HfZrPt2GeSi (space group P2_1/m) was studied in r2SCAN+D4, where its mean atomic volume equals 16.5 Å³ per atom. CoAuO2 (space group Cmmm) was studied in r2SCAN, where its E_form equals -0.66 eV per atom. Mn2Co12P7 (space group R-3) was studied in r2SCAN, where its calculated Eg equals 0.00 eV. Within r2SCAN, Ir4Si3 (space group I-43d) is found to have a density ρ of 14.05 g cm⁻³, a signed distance to the hull of all other phases (positive above) of 570 meV atom⁻¹, an E_coh per atom of 6.20 eV per atom and a DOS(EF) of 0.31 per eV per atom. Within G0W0 from HSE06 with spin-orbit coupling, inverse perovskite Sr3PbO is found to have a signed inversion gap at the G0W0 level (negative when bands are inverted) of -0.06 eV, a classification margin from one-shot GW of 0.06 eV and a lasting inversion energy E_inv at the G_0W_0 level of 0.00 eV. zircon-type NdCrO4 was studied in a test of r2SCAN+U's magnetic order (no splitting calculated), where its average altermagnetic spin splitting (HSE06) equals 0.000 eV. Mg3VO4 (space group Pm-3m) was studied in a learned potential, quasi-harmonic to first order, on a structure that the potential relaxed and DFT didn't, where its direction-averaged linear CTE at 300 K (MLIP) equals 9.6 ppm/°C, its mean αL (ML potential, 300–1000 K) equals 11.8 ppm/°C, its thermodynamic Grüneisen parameter at 300 K computed with a machine-learned interatomic potential equals 1.51, its constant-volume temperature derivative of pressure at 300 K from a machine-learned force field equals 4.91 MPa/K, its axial thermal expansivity along a at T = 300 K using a machine-learned force field equals 9.6 ppm/°C and its MLIP-predicted axial thermal expansion coefficient αb at 300 K equals 9.6 ppm/°C. Within r2SCAN, CsSc3In3(NO2)F20 (space group P-1) is found to have a K0 of 25 GPa. Li2CoN (space group Immm) was studied in PBEsol, where its E_form equals -0.36 eV per atom. Within r2SCAN+rVV10, Sr4As2Te (space group I-42d) is found to have a mean atomic volume of 31.4 Å³ per atom. the Mn2Fe5(1-10) surface (space group P-1) was studied in r2SCAN, where its surface formation energy equals 2.29 J/m2. CaCu3Ge2V2O12 (space group Pn-3) was studied in HSE06, where its calculated Eg equals 2.49 eV.